First-principles data

InCrF3 (#12)
functional: r2SCAN+U+rVV10
energy separation to the next valence band of the same spin: 0.04 eV

CeCr3(BO3)4 (#155)
functional: r2SCAN+U
energy separation to the next valence band of the same spin: 1.47 eV
separation of the valence-band edges of the two spin channels: 2.26 eV

C14H10CuN2O8 (#2)
functional: r2SCAN+rVV10
energy separation to the next valence band of the same spin: 0.79 eV
separation of the valence-band edges of the two spin channels: 0.58 eV

KMnInF6 (#163)
functional: r2SCAN+U
energy separation to the next valence band of the same spin: 0.00 eV
separation of the valence-band edges of the two spin channels: 2.93 eV

RbPbNpCl6 (P-31c)
functional: r2SCAN+rVV10
energy separation to the next valence band of the same spin: 0.00 eV
separation of the valence-band edges of the two spin channels: 2.32 eV

Tl3Cd2MnF9 (#164)
functional: r2SCAN+U
energy separation to the next valence band of the same spin: 0.09 eV

V3MoO6 (#146)
functional: r2SCAN+U
energy separation to the next valence band of the same spin: 0.00 eV

Na3Bi3US8 (#166)
functional: r2SCAN+rVV10
energy separation to the next valence band of the same spin: 0.01 eV

SrPb2MnBr8 (P2/m)
functional: r2SCAN+U+rVV10
energy separation to the next valence band of the same spin: 0.12 eV

ferrous fluoride (#61)
functional: r2SCAN+U
energy separation to the next valence band of the same spin: 0.00 eV

MgPdF4 (Cmmm)
functional: r2SCAN
energy separation to the next valence band of the same spin: 0.09 eV

Sr2AlTiS5 (Cmc21)
functional: r2SCAN
energy separation to the next valence band of the same spin: 1.72 eV

YMo2F11 (#72)
functional: r2SCAN+U
energy separation to the next valence band of the same spin: 0.00 eV

Sr2YCo2GaO7 (#46)
functional: r2SCAN+U
energy separation to the next valence band of the same spin: 0.00 eV

Co2P3O10 (#11)
functional: r2SCAN+U
energy separation to the next valence band of the same spin: 0.00 eV

Rb2NaPuOF5 (I4mm)
functional: r2SCAN
energy separation to the next valence band of the same spin: 0.11 eV
separation of the valence-band edges of the two spin channels: 1.90 eV

RbCa2PuCl8 (#10)
functional: r2SCAN+rVV10
energy separation to the next valence band of the same spin: 0.20 eV
separation of the valence-band edges of the two spin channels: 1.92 eV

ZnFeIrO6 (P-31c)
functional: r2SCAN+U
energy separation to the next valence band of the same spin: 0.00 eV

ZnNi2F6 (#136)
functional: r2SCAN+U
energy separation to the next valence band of the same spin: 0.02 eV

CsCoRuCl6 (C2)
functional: r2SCAN+U+rVV10
energy separation to the next valence band of the same spin: 0.00 eV

Rb2CoF4 (#139)
functional: r2SCAN+U
energy separation to the next valence band of the same spin: 0.02 eV

SrCaFe2O5 (Pna21)
functional: r2SCAN+U
energy separation to the next valence band of the same spin: 0.00 eV

Sr2La2CuMnO8 (#12)
functional: r2SCAN+U
energy separation to the next valence band of the same spin: 0.11 eV

LiCuNpS3 (#63)
functional: r2SCAN
energy separation to the next valence band of the same spin: 0.00 eV

Li5Cu3O6 (#1)
functional: r2SCAN
energy separation to the next valence band of the same spin: 0.15 eV

AmTeO5 (#2)
functional: r2SCAN
energy separation to the next valence band of the same spin: 0.00 eV

CsBaPdO3 (#12)
functional: r2SCAN
energy separation to the next valence band of the same spin: 0.00 eV

LiCa3FeO6 (#167)
functional: r2SCAN+U
energy separation to the next valence band of the same spin: 0.01 eV

Mg2PuIrO8 (#65)
functional: r2SCAN
energy separation to the next valence band of the same spin: 0.30 eV

TlCeMgCl6 (#163)
functional: r2SCAN+U
energy separation to the next valence band of the same spin: 0.00 eV
separation of the valence-band edges of the two spin channels: 1.32 eV

RbK2UBr6 (#146)
functional: r2SCAN+U
energy separation to the next valence band of the same spin: 0.00 eV
separation of the valence-band edges of the two spin channels: 2.56 eV

K3Li2AuF9 (#12)
functional: r2SCAN
energy separation to the next valence band of the same spin: 0.51 eV